compound	space group	method	result
Pt5PdTi2	Pbam	DFT-r2SCAN	bare plasma frequency ωpl 2.43 eV; r.m.s. Fermi speed 4.25 ×10⁵ m/s; figure of merit ρ0λ 43.5 ×10⁻¹⁶ Ω m²; lowest plasma frequency ωp 2.41 eV; maximum plasma energy ħω_p 2.44 eV; resistivity–mean free path product along the best axis 42.7 ×10⁻¹⁶ Ω m²
ScAu4Al3	R-3m	DFT-r2SCAN	bare plasma frequency ωpl 5.66 eV; r.m.s. Fermi speed 7.40 ×10⁵ m/s; figure of merit ρ0λ 12.2 ×10⁻¹⁶ Ω m²; lowest plasma frequency ωp 5.52 eV; maximum plasma energy ħω_p 5.93 eV; resistivity–mean free path product along the best axis 11.7 ×10⁻¹⁶ Ω m²
ZnCuYSi2	I-4m2	DFT-r2SCAN	bare plasma frequency ωpl 3.73 eV; r.m.s. Fermi speed 5.73 ×10⁵ m/s; figure of merit ρ0λ 22.0 ×10⁻¹⁶ Ω m²; lowest plasma frequency ωp 3.71 eV; maximum plasma energy ħω_p 3.74 eV; resistivity–mean free path product along the best axis 20.6 ×10⁻¹⁶ Ω m²
LiIrB	Fddd	DFT-r2SCAN	bare plasma frequency ωpl 2.14 eV; r.m.s. Fermi speed 4.97 ×10⁵ m/s; figure of merit ρ0λ 55.4 ×10⁻¹⁶ Ω m²; lowest plasma frequency ωp 1.82 eV; maximum plasma energy ħω_p 2.52 eV; resistivity–mean free path product along the best axis 42.2 ×10⁻¹⁶ Ω m²
Cu4Zr3Ge2	P-62m	DFT-r2SCAN	bare plasma frequency ωpl 2.09 eV; r.m.s. Fermi speed 2.68 ×10⁵ m/s; figure of merit ρ0λ 33.3 ×10⁻¹⁶ Ω m²; lowest plasma frequency ωp 2.04 eV; maximum plasma energy ħω_p 2.19 eV; resistivity–mean free path product along the best axis 32.8 ×10⁻¹⁶ Ω m²
Ag3RhMg4	P4/mmm	DFT-r2SCAN	bare plasma frequency ωpl 6.25 eV; r.m.s. Fermi speed 9.57 ×10⁵ m/s; figure of merit ρ0λ 12.8 ×10⁻¹⁶ Ω m²; lowest plasma frequency ωp 5.47 eV; maximum plasma energy ħω_p 6.60 eV; resistivity–mean free path product along the best axis 11.4 ×10⁻¹⁶ Ω m²
CaLa2P2	P4/mbm	r2SCAN+rVV10	bare plasma frequency ωpl 1.77 eV; r.m.s. Fermi speed 3.06 ×10⁵ m/s; figure of merit ρ0λ 50.6 ×10⁻¹⁶ Ω m²; lowest plasma frequency ωp 1.69 eV; maximum plasma energy ħω_p 1.81 eV; resistivity–mean free path product along the best axis 46.3 ×10⁻¹⁶ Ω m²
Sc2Rh5B2P	P4/mbm	DFT-r2SCAN	bare plasma frequency ωpl 3.68 eV; r.m.s. Fermi speed 5.34 ×10⁵ m/s; figure of merit ρ0λ 20.6 ×10⁻¹⁶ Ω m²; lowest plasma frequency ωp 2.07 eV; maximum plasma energy ħω_p 5.67 eV; resistivity–mean free path product along the best axis 8.85 ×10⁻¹⁶ Ω m²
Sr2SiN2	Cmce	DFT-r2SCAN	bare plasma frequency ωpl 1.04 eV; r.m.s. Fermi speed 3.95 ×10⁵ m/s; figure of merit ρ0λ 199 ×10⁻¹⁶ Ω m²; lowest plasma frequency ωp 0.25 eV; maximum plasma energy ħω_p 1.65 eV; resistivity–mean free path product along the best axis 84.1 ×10⁻¹⁶ Ω m²
AuCoSrP	P4/nmm	DFT-r2SCAN	bare plasma frequency ωpl 4.06 eV; r.m.s. Fermi speed 4.93 ×10⁵ m/s; figure of merit ρ0λ 16.6 ×10⁻¹⁶ Ω m²; lowest plasma frequency ωp 1.67 eV; maximum plasma energy ħω_p 4.83 eV; resistivity–mean free path product along the best axis 12.3 ×10⁻¹⁶ Ω m²
Nb2Ba3S7	I4/mmm	r2SCAN+rVV10	bare plasma frequency ωpl 2.99 eV; r.m.s. Fermi speed 6.15 ×10⁵ m/s; figure of merit ρ0λ 34.4 ×10⁻¹⁶ Ω m²; lowest plasma frequency ωp 0.41 eV; maximum plasma energy ħω_p 3.65 eV; resistivity–mean free path product along the best axis 23.1 ×10⁻¹⁶ Ω m²
IrNiCrV	Pmmm	DFT-r2SCAN	bare plasma frequency ωpl 5.28 eV; r.m.s. Fermi speed 4.12 ×10⁵ m/s; figure of merit ρ0λ 8.07 ×10⁻¹⁶ Ω m²; lowest plasma frequency ωp 4.83 eV; maximum plasma energy ħω_p 6.06 eV; resistivity–mean free path product along the best axis 6.51 ×10⁻¹⁶ Ω m²
Ba2SrAg3Bi4	P-4m2	r2SCAN+rVV10	bare plasma frequency ωpl 3.68 eV; r.m.s. Fermi speed 10.5 ×10⁵ m/s; figure of merit ρ0λ 42.8 ×10⁻¹⁶ Ω m²; lowest plasma frequency ωp 0.66 eV; maximum plasma energy ħω_p 4.48 eV; resistivity–mean free path product along the best axis 29.2 ×10⁻¹⁶ Ω m²
Ga6Zn2Ca	P4/mmm	DFT-r2SCAN	bare plasma frequency ωpl 7.15 eV; r.m.s. Fermi speed 9.23 ×10⁵ m/s; figure of merit ρ0λ 9.53 ×10⁻¹⁶ Ω m²; lowest plasma frequency ωp 5.11 eV; maximum plasma energy ħω_p 7.98 eV; resistivity–mean free path product along the best axis 7.86 ×10⁻¹⁶ Ω m²
InV6Si	Pm-3	DFT-r2SCAN	bare plasma frequency ωpl 2.08 eV; r.m.s. Fermi speed 1.29 ×10⁵ m/s; figure of merit ρ0λ 16.8 ×10⁻¹⁶ Ω m²
AuSc6C4	Cmcm	DFT-r2SCAN	bare plasma frequency ωpl 2.09 eV; r.m.s. Fermi speed 2.99 ×10⁵ m/s; figure of merit ρ0λ 41.4 ×10⁻¹⁶ Ω m²; lowest plasma frequency ωp 0.93 eV; maximum plasma energy ħω_p 3.30 eV; resistivity–mean free path product along the best axis 18.9 ×10⁻¹⁶ Ω m²
TaYbH7	P21/m	DFT-r2SCAN	bare plasma frequency ωpl 0.53 eV; r.m.s. Fermi speed 0.90 ×10⁵ m/s; figure of merit ρ0λ 278 ×10⁻¹⁶ Ω m²; lowest plasma frequency ωp 0.43 eV; maximum plasma energy ħω_p 0.66 eV; resistivity–mean free path product along the best axis 196 ×10⁻¹⁶ Ω m²
Au2AgBa6	Pnnm	DFT-r2SCAN	bare plasma frequency ωpl 1.68 eV; r.m.s. Fermi speed 2.92 ×10⁵ m/s; figure of merit ρ0λ 54.1 ×10⁻¹⁶ Ω m²; lowest plasma frequency ωp 1.48 eV; maximum plasma energy ħω_p 1.85 eV; resistivity–mean free path product along the best axis 46.5 ×10⁻¹⁶ Ω m²
Co2PtSn4	R-3m	DFT-r2SCAN	bare plasma frequency ωpl 3.66 eV; r.m.s. Fermi speed 4.28 ×10⁵ m/s; figure of merit ρ0λ 17.3 ×10⁻¹⁶ Ω m²; lowest plasma frequency ωp 2.03 eV; maximum plasma energy ħω_p 4.25 eV; resistivity–mean free path product along the best axis 13.1 ×10⁻¹⁶ Ω m²
Sn3GaPt2Ba2	Cm	DFT-r2SCAN	bare plasma frequency ωpl 3.66 eV; r.m.s. Fermi speed 6.06 ×10⁵ m/s; figure of merit ρ0λ 23.3 ×10⁻¹⁶ Ω m²; lowest plasma frequency ωp 2.89 eV; maximum plasma energy ħω_p 3.99 eV; resistivity–mean free path product along the best axis 19.8 ×10⁻¹⁶ Ω m²
Sc5Ru4Pt	P4/mmm	DFT-r2SCAN	bare plasma frequency ωpl 5.70 eV; r.m.s. Fermi speed 6.25 ×10⁵ m/s; figure of merit ρ0λ 10.3 ×10⁻¹⁶ Ω m²; lowest plasma frequency ωp 5.46 eV; maximum plasma energy ħω_p 5.82 eV; resistivity–mean free path product along the best axis 9.73 ×10⁻¹⁶ Ω m²
ScHfRu2	Fm-3m	DFT-r2SCAN	bare plasma frequency ωpl 6.19 eV; r.m.s. Fermi speed 7.48 ×10⁵ m/s; figure of merit ρ0λ 10.2 ×10⁻¹⁶ Ω m²
LaHf2N3	P-3m1	DFT-r2SCAN	bare plasma frequency ωpl 4.59 eV; r.m.s. Fermi speed 6.88 ×10⁵ m/s; figure of merit ρ0λ 17.2 ×10⁻¹⁶ Ω m²; lowest plasma frequency ωp 4.24 eV; maximum plasma energy ħω_p 4.76 eV; resistivity–mean free path product along the best axis 16.3 ×10⁻¹⁶ Ω m²
Ni4FeMn	C2/m	DFT-r2SCAN	bare plasma frequency ωpl 5.46 eV; r.m.s. Fermi speed 4.91 ×10⁵ m/s; figure of merit ρ0λ 10.8 ×10⁻¹⁶ Ω m²; lowest plasma frequency ωp 5.30 eV; maximum plasma energy ħω_p 5.65 eV; resistivity–mean free path product along the best axis 10.3 ×10⁻¹⁶ Ω m²
YPd4Ge12	Im-3	DFT-r2SCAN	bare plasma frequency ωpl 3.34 eV; r.m.s. Fermi speed 3.70 ×10⁵ m/s; figure of merit ρ0λ 18.8 ×10⁻¹⁶ Ω m²
MgLa3	I4/mmm	DFT-r2SCAN	bare plasma frequency ωpl 3.82 eV; r.m.s. Fermi speed 3.97 ×10⁵ m/s; figure of merit ρ0λ 14.0 ×10⁻¹⁶ Ω m²; lowest plasma frequency ωp 3.79 eV; maximum plasma energy ħω_p 3.84 eV; resistivity–mean free path product along the best axis 13.6 ×10⁻¹⁶ Ω m²
GaV4MgC2	P-6m2	DFT-r2SCAN	bare plasma frequency ωpl 2.70 eV; r.m.s. Fermi speed 2.61 ×10⁵ m/s; figure of merit ρ0λ 20.0 ×10⁻¹⁶ Ω m²; lowest plasma frequency ωp 1.35 eV; maximum plasma energy ħω_p 3.17 eV; resistivity–mean free path product along the best axis 15.0 ×10⁻¹⁶ Ω m²
InCoZr	P-62m	DFT-r2SCAN	bare plasma frequency ωpl 1.95 eV; r.m.s. Fermi speed 2.00 ×10⁵ m/s; figure of merit ρ0λ 29.1 ×10⁻¹⁶ Ω m²; lowest plasma frequency ωp 1.63 eV; maximum plasma energy ħω_p 2.47 eV; resistivity–mean free path product along the best axis 20.2 ×10⁻¹⁶ Ω m²
AlRhTi2	I4/mmm	DFT-r2SCAN	bare plasma frequency ωpl 2.23 eV; r.m.s. Fermi speed 2.43 ×10⁵ m/s; figure of merit ρ0λ 25.3 ×10⁻¹⁶ Ω m²; lowest plasma frequency ωp 1.52 eV; maximum plasma energy ħω_p 2.51 eV; resistivity–mean free path product along the best axis 20.5 ×10⁻¹⁶ Ω m²
Sc3TiCo2	Cmcm	DFT-r2SCAN	bare plasma frequency ωpl 2.83 eV; r.m.s. Fermi speed 2.91 ×10⁵ m/s; figure of merit ρ0λ 19.2 ×10⁻¹⁶ Ω m²; lowest plasma frequency ωp 2.49 eV; maximum plasma energy ħω_p 3.04 eV; resistivity–mean free path product along the best axis 16.9 ×10⁻¹⁶ Ω m²
AlIn2Au4Ca	R-3m	DFT-r2SCAN	bare plasma frequency ωpl 6.00 eV; r.m.s. Fermi speed 9.82 ×10⁵ m/s; figure of merit ρ0λ 13.9 ×10⁻¹⁶ Ω m²; lowest plasma frequency ωp 4.33 eV; maximum plasma energy ħω_p 6.69 eV; resistivity–mean free path product along the best axis 11.6 ×10⁻¹⁶ Ω m²
Ca2Zn6In	P-3m1	DFT-r2SCAN	bare plasma frequency ωpl 5.16 eV; r.m.s. Fermi speed 7.76 ×10⁵ m/s; figure of merit ρ0λ 15.7 ×10⁻¹⁶ Ω m²; lowest plasma frequency ωp 5.07 eV; maximum plasma energy ħω_p 5.33 eV; resistivity–mean free path product along the best axis 14.2 ×10⁻¹⁶ Ω m²